DFT results

Within ωB97M-V//r2SCAN+rVV10, the reaction O-Co(iPr-amd)* + NH3 → O-Co(NH2)* + HiPr-amd (co-reactant's ligand exchange; following O-H* + Co(iPr-amd)2 → O-Co(iPr-amd)* + HiPr-amd; the grafted Co is bonded to one O and one OH of the surface; iPr-amd = N,N'-diisopropylacetamidinato) on silanol-terminated SiO2(101) in the α-cristobalite structure, αOH = 4.9 OH/nm² (single silanols only) (1.63 nm² surface cell) (remark: r2SCAN+rVV10 missed its lab check on barriers; a barrierless path may exist; the reference surface isn't in its lowest form; the reference surface relaxed to a lower form) is found to have a barrier height referenced to the adsorbed state of 0.79 eV, an ETS − E(separated reactants) of -0.14 eV, an Eb,rev referenced to the adsorbed products of 0.35 eV and an effective energy barrier including the desorption step (largest climb from any state to any later state) of 2.18 eV.